Calculated properties

## La$_{4}$Hf$_{2}$TiO$_{12}$ (R$\bar{3}$)
HSE06 hybrid DFT results
mixing enthalpy with respect to R$\bar{3}$ La$_{4}$Ti$_{3}$O$_{12}$ and R$\bar{3}$ La$_{4}$Hf$_{3}$O$_{12}$: 13.43 meV atom⁻¹